Calculated properties

PBEsol on HSE06 geometries predicts that C on Si's site next to Sb on Si's site in diamond cubic Si (Fd-3m) (charge 0, spin 1/2, about C3v symmetry, nucleus: Sb with 3 Si at 2.57 to 2.58 Å and 1 C at 2.58 Å, part of the defect, 2.58 Å from the atom with the most spin) has a CQ(¹²¹Sb) of -154 MHz and an atomic spin population (Voronoi partitioning) of 0.112 electrons.
DD-PBE0 on HSE06 geometries gives Sb_N in β-Si3N4 (charge -3, spin 1/2, on the N site with 3 Si at a mean 1.74 Å, about C1 symmetry, nucleus: Sb with 3 Si at 2.39 to 2.69 Å, part of the defect and with the most spin) (remark: this charge is never the stable one) a CQ(¹²¹Sb) of 363 MHz and an atomic spin population (Voronoi partitioning) of 0.251 electrons.